DFT results

We ran r2SCAN on phosphorus substituted on an Mo site at the coincidence interface of tetragonal MoSi2(110) with TiN(001) (one solute per 1.06 nm² of interface, lattice-matched at 6:12 surface cells with a 1.7° twist, mismatch strain of 2.7% and -3.8% taken up by TiN) (remark: this method missed its lab check; an idealized interface, with no sites tried inside the TiN) and found that its free-surface minus interface segregation energy per solute atom (Rice-Wang, negative = embrittling), with the solute on the TiN fracture surface is -0.36 eV and its change in Griffith work of interfacial separation due to the solute, per unit area, solute on the TiN free surface after cleavage is -0.05 J m-2.
When Mg at the CSL interface of Rh(111) with two graphene layers (solute density one per 0.81 nm², 13:16 coincidence cell, 13.9° rotation, graphene strained by -1.6% and -1.6%) is calculated with r2SCAN+rVV10 (remark: the same calculation in r2SCAN missed its lab check; an idealized interface, with no sites tried inside the graphene; the host has moments that may be an artifact), the Rice-Wang strengthening potency per solute atom for solute remaining on graphene after fracture (negative for an embrittler) is 3.01 eV and the solute-induced change in the work of separation per unit area (solute on the graphene fracture surface) is 0.60 J m-2.
We ran PBEsol on Au at the Σ17 (530)[001] symmetrical tilt grain boundary in body-centred cubic Mo (areal solute density 1/0.87 nm⁻²) (remark: only its sign in r2SCAN was checked against measurements) and found that its Rice-Wang ΔW_sep per solute, most favorable free-surface site on either side of the fracture (< 0 embrittling) is -1.37 eV.
When Ti at the coincidence interface of Ru(0001) with N-terminated WC-type TaN(0001) (one solute atom per 1.01 nm², matched at 16:13 surface cells, rotated by 13.9°, TaN strained by 2.2% and 2.2%) is calculated with r2SCAN (remark: this method missed its lab check; an idealized interface, with no sites tried inside the TaN; the fracture surfaces are metastable), the free-surface minus interface segregation energy per solute atom (Rice-Wang, negative = embrittling), with the solute on the TaN fracture surface is -0.64 eV and the change in Griffith work of interfacial separation due to the solute, per unit area, solute on the TaN free surface after cleavage is -0.10 J m-2.
We ran RPBE on the Co_Si substitutional defect at the (011) twin boundary in MnP-type NiSi (areal solute density 1/0.66 nm⁻²) (remark: not checked against measurements) and found that its Rice-Wang ΔW_sep per solute, most favorable free-surface site on either side of the fracture (< 0 embrittling) is -0.14 eV.
We ran rev-vdW-DF2 on Ru_Al at the CSL interface between NiAl(110) and bilayer graphene (solute density one per 1.04 nm², 9:20 coincidence cell, 30° rotation, graphene strained by 0.8% and -1.2%) (remark: the same calculation in r2SCAN missed its lab check; an idealized interface, with no sites tried inside the graphene) and found that its free-surface minus interface segregation energy per solute atom (Rice-Wang, negative = embrittling), with the solute on the NiAl fracture surface is 0.01 eV.
When Zn substituting for Al at the Σ5 (310)[001] symmetric tilt grain boundary in L1_2-Al3Sc (areal solute density 1/1.06 nm⁻²) is calculated with RPBE (remark: not checked against measurements), the Rice-Wang ΔW_sep per solute, most favorable free-surface site on either side of the fracture (< 0 embrittling) is 0.08 eV.
When substitutional Mo on Si sites at the (114)[1-10] symmetric tilt grain boundary of C11b-WSi2 (areal solute density 1/0.82 nm⁻²) is calculated with r2SCAN (remark: not checked against measurements; the fracture surfaces are metastable), the Rice-Wang ΔW_sep per solute, most favorable free-surface site on either side of the fracture (< 0 embrittling) is 0.20 eV, the change in work of separation per unit area (solute at its most stable site on either fracture surface) is 0.04 J m-2 and the fracture-surface segregation energy, lowest over the sites of both surfaces, relative to substitutional solute in bulk WSi2 (negative = attractive) is -3.00 eV.
We ran PBEsol on H at the Σ5 (310)[001] symmetric tilt grain boundary in bcc W (one solute atom per 0.79 nm²) (remark: only its sign in r2SCAN was checked against measurements) and found that its Rice-Wang ΔW_sep per solute, most favorable free-surface site on either side of the fracture (< 0 embrittling) is -0.56 eV.
When gallium at the coincidence-lattice interface of copper (111) with the tantalum-terminated (0001) face of WC-type TaN (one solute per 0.66 nm² of interface, lattice-matched at 4:3 surface cells with a 30° twist, mismatch strain of -0.6% and -0.6% taken up by TaN) is calculated with PBEsol (remark: the same calculation in r2SCAN missed its lab check; an idealized interface, with no sites tried inside the TaN; the conductor would break within itself first), the Rice-Wang change in cleavage work per impurity atom (negative when embrittling), impurity left on the Cu side of the cleaved interface is -0.27 eV.
We ran PBEsol on substitutional Ni at the Al site of the Σ5 (310)[001] symmetric tilt grain boundary in CsCl-type IrAl (areal solute density 1/0.85 nm⁻²) (remark: not checked against measurements) and found that its Rice-Wang ΔW_sep per solute, most favorable free-surface site on either side of the fracture (< 0 embrittling) is 1.19 eV.
When Hf at the Σ5 (001) twist grain boundary in fcc Cu (one solute atom per 0.64 nm²) is calculated with PBEsol (remark: only its sign in r2SCAN was checked against measurements; may depend strongly on the coverage), the Rice-Wang ΔW_sep per solute, most favorable free-surface site on either side of the fracture (< 0 embrittling) is 0.54 eV.
When Si at the coincidence interface of Cu(111) with Ti(0001) (one solute atom per 0.66 nm², matched at 4:3 surface cells, rotated by 30°, Ti strained by -0.6% and -0.6%) is calculated with RPBE (remark: the same calculation in r2SCAN missed its lab check; an idealized interface, with no sites tried inside the Ti; the conductor would break within itself first), the Rice-Wang change in cleavage work per impurity atom (negative when embrittling), impurity left on the Ti side of the cleaved interface is 0.31 eV.
We ran r2SCAN on substitutional Ru on W sites at the WSi2(110)/TiN(111) interface (tetragonal WSi2, Ti-terminated TiN) (one solute per 0.71 nm² of interface, lattice-matched at 4:9 surface cells with a 0.2° twist, mismatch strain of 1.2% and 0.4% taken up by TiN) (remark: this method missed its lab check; an idealized interface, with no sites tried inside the TiN; the conductor would break within itself first) and found that its free-surface minus interface segregation energy per solute atom (Rice-Wang, negative = embrittling), with the solute on the TiN fracture surface is 2.27 eV and its change in Griffith work of interfacial separation due to the solute, per unit area, solute on the TiN free surface after cleavage is 0.51 J m-2.
When C substituting for Si at the coincidence interface of tetragonal MoSi2(110) with O-terminated α-quartz SiO2(0001) (one solute per 1.59 nm² of interface, lattice-matched at 9:7 surface cells with a 19° twist, mismatch strain of 4.4% and 4% taken up by SiO2) is calculated with RPBE (remark: the same calculation in r2SCAN missed its lab check; an idealized interface, with no sites tried inside the SiO2; the partner has distorted; the conductor would break within itself first; the fracture surfaces are metastable; the bare oxygen-rich face may have a lower form), the free-surface minus interface segregation energy per solute atom (Rice-Wang, negative = embrittling), with the solute on the MoSi2 fracture surface is -1.25 eV.
We ran RPBE on hafnium at the commensurate interface between Cu(111) and the Ta-terminated (0001) surface of trigonal Ta2N (one solute per 0.72 nm² of interface, lattice-matched at 13:9 surface cells with a 13.9° twist, mismatch strain of -1.2% and -1.2% taken up by Ta2N) (remark: the same calculation in r2SCAN missed its lab check; an idealized interface, with no sites tried inside the Ta2N; the conductor would break within itself first) and found that its Rice-Wang change in cleavage work per impurity atom (negative when embrittling), impurity left on the Cu side of the cleaved interface is 0.16 eV.
We ran r2SCAN on Co substituting for Ti at the coincidence interface of C54 TiSi2(001) with Ti-terminated TiN(111) (one solute atom in 1.38 nm², cells matched 7:19 at the surfaces, in-plane twist 4.2°, TiN strains -3.1% and -3.6%, abc setting ordered shortest to longest) (remark: this method missed its lab check; an idealized interface, with no sites tried inside the TiN; the host has moments that may be an artifact; the interface was relaxed in a higher electronic state; the fracture surfaces are metastable; the conductor would break within itself first) and found that its free-surface minus interface segregation energy per solute atom (Rice-Wang, negative = embrittling), with the solute on the TiN fracture surface is 1.81 eV and its change in Griffith work of interfacial separation due to the solute, per unit area, solute on the TiN free surface after cleavage is 0.21 J m-2.
We ran RPBE+D4 on Mn at the CSL interface of Ru(0001) with two graphene layers (solute density one per 0.82 nm², 13:16 coincidence cell, 13.9° rotation, graphene strained by -1% and -1%) (remark: the same calculation in r2SCAN missed its lab check; an idealized interface, with no sites tried inside the graphene; its dispersion energy is unsure; its electronic state is unsure) and found that its Rice-Wang strengthening potency per solute atom for solute remaining on graphene after fracture (negative for an embrittler) is 3.76 eV.
We ran PBEsol on nickel at the coincidence-lattice interface between the (111) face of Rh and the (0001) face of Ti (1 solute per 1.00 nm², 16:13 surface unit cell match, twist angle 13.9°, Ti strain 1.6% and 1.6%) (remark: the same calculation in r2SCAN missed its lab check; an idealized interface, with no sites tried inside the Ti; a lower structure may exist; the conductor would break within itself first) and found that its Rice-Wang change in cleavage work per impurity atom (negative when embrittling), impurity left on the Rh side of the cleaved interface is 0.15 eV.
When Co substituting for Ru at the coincidence interface of RuAl(110) with N-terminated TiN(111) (one solute atom per 1.64 nm², matched at 13:21 surface cells, rotated by 11.3°, TiN strained by 1.7% and -1.2%) is calculated with PBEsol (remark: the same calculation in r2SCAN missed its lab check; an idealized interface, with no sites tried inside the TiN), the free-surface minus interface segregation energy per solute atom (Rice-Wang, negative = embrittling), with the solute on the TiN fracture surface is 0.44 eV.
When beryllium at the coincidence-lattice interface between the (111) face of Cu and the (0001) face of Ru (1 solute per 0.72 nm², 13:12 surface unit cell match, twist angle 16.1°, Ru strain -2.7% and -2.7%) is calculated with r2SCAN (remark: this method missed its lab check; an idealized interface, with no sites tried inside the Ru; the conductor would break within itself first), the Rice-Wang change in cleavage work per impurity atom (negative when embrittling), impurity left on the Cu side of the cleaved interface is 0.29 eV and the ΔW_sep (solute on the Cu fracture surface) is 0.06 J m-2.
We ran PBEsol on Cu substituting for Co at the coincidence interface of Si-terminated CoSi2(111) with bcc Ta(110) (1 solute per 1.22 nm², 5:8 surface unit cell match, twist angle 24.7°, Ta strain 0.5% and -1.5%) (remark: the same calculation in r2SCAN missed its lab check; an idealized interface, with no sites tried inside the Ta; the conductor would break within itself first) and found that its Rice-Wang change in cleavage work per impurity atom (negative when embrittling), impurity left on the Ta side of the cleaved interface is 0.64 eV.
When titanium at the coincidence-lattice interface of iridium (111) with the aluminum-terminated (0001) face of α-phase Al2O3 (one solute per 0.77 nm² of interface, lattice-matched at 3:1 surface cells with a 30° twist, mismatch strain of -1.1% and -1.1% taken up by Al2O3) is calculated with r2SCAN (remark: this method missed its lab check; an idealized interface, with no sites tried inside the Al2O3; the cell's two interfaces act on each other across the thin layer), the Rice-Wang change in cleavage work per impurity atom (negative when embrittling), impurity left on the Ir side of the cleaved interface is 0.07 eV and the ΔW_sep (solute on the Ir fracture surface) is 0.01 J m-2.
When the interfacial carbon interstitial in coincidence-matched NiAl(110)/Ru(0001) (1 solute per 0.93 nm², 8:15 surface unit cell match, twist angle 30°, Ru strain -0.2% and -2.2%) is calculated with PBEsol (remark: the same calculation in r2SCAN missed its lab check; an idealized interface, with no sites tried inside the Ru; the conductor would break within itself first), the Rice-Wang change in cleavage work per impurity atom (negative when embrittling), impurity left on the Ru side of the cleaved interface is -0.42 eV.